First-principles data

DFT (r2SCAN) predicts that Ge7Si (Pm, #6) has a density of 4.83 g/cm³, an energy above competing phases of 40 meV/atom and a cohesive energy of 3.94 eV/atom. DFT (r2SCAN) gives Ti3Tl (Pm-3n, #223) a density of 7.98 g/cm³, an energy above competing phases of 8 meV/atom, a cohesive energy of 4.10 eV/atom and a states at Fermi level of 1.00 per eV per atom. DFT (r2SCAN) predicts that Se2S (P2/c, #13) has a density of 3.53 g/cm³, an energy above competing phases of 49 meV/atom and a cohesive energy of 2.62 eV/atom. DFT (r2SCAN) predicts that ErYSe2 (P4/mmm) has a density of 7.36 g/cm³, an energy above competing phases of 10 meV/atom and a states at Fermi level of 0.48 per eV per atom. DFT (r2SCAN) gives cesium magnesium bromide (Pm-3m, #221) a density of 4.21 g/cm³, an energy above competing phases of 38 meV/atom and a cohesive energy of 3.14 eV/atom. vdW-DF3-opt2 predicts that Ba3Ir3Al2 (P-62m, #189) has a density of 8.03 g/cm³, an energy above competing phases of 342 meV/atom and a states at Fermi level of 0.80 per eV per atom. DFT (r2SCAN) gives CaOsB2 (Pnma, #62) a density of 8.49 g/cm³, an energy above competing phases of 109 meV/atom, a cohesive energy of 5.92 eV/atom and a states at Fermi level of 0.17 per eV per atom. DFT (r2SCAN) gives ScNiAs (F-43m) a density of 6.10 g/cm³, an energy above competing phases of 7 meV/atom and a cohesive energy of 4.93 eV/atom. DFT (PBEsol) gives Ti4Ir3 (C2/m, #12) a density of 12.34 g/cm³, an energy above competing phases of 33 meV/atom and a states at Fermi level of 0.83 per eV per atom. r2SCAN+rVV10 predicts that DyHS (P4/nmm, #129) has a density of 7.17 g/cm³ and an energy above competing phases of 82 meV/atom. As measured, SnSb (B1, Fm-3m) has a density of 6.94 g/cm³. DFT (r2SCAN) predicts that SnSb (P63/mmc) has a density of 6.82 g/cm³, an energy above competing phases of 74 meV/atom, a cohesive energy of 2.85 eV/atom and a states at Fermi level of 0.32 per eV per atom. DFT (r2SCAN) predicts that TaVP4 (Pmc2_1, #26) has a density of 6.48 g/cm³, an energy above competing phases of 87 meV/atom, a cohesive energy of 4.97 eV/atom and a states at Fermi level of 0.26 per eV per atom. DFT (r2SCAN) predicts that RbNaAl2(CN2)4 (P2_12_12, #18) has a density of 2.78 g/cm³, an energy above competing phases of 40 meV/atom and a cohesive energy of 5.43 eV/atom. DFT (r2SCAN) gives Mg4NiGe (P4/nbm, #125) a density of 3.35 g/cm³, an energy above competing phases of 33 meV/atom, a cohesive energy of 2.77 eV/atom and a states at Fermi level of 0.25 per eV per atom. DFT (r2SCAN) predicts that La2ThGeNb2O12 (C2/c) has a density of 6.52 g/cm³, an energy above competing phases of 10 meV/atom and a cohesive energy of 6.87 eV/atom. r2SCAN+rVV10 predicts that CrSiS3 (P-1, #2) has a density of 3.07 g/cm³, an energy above competing phases of 130 meV/atom and a cohesive energy of 4.29 eV/atom.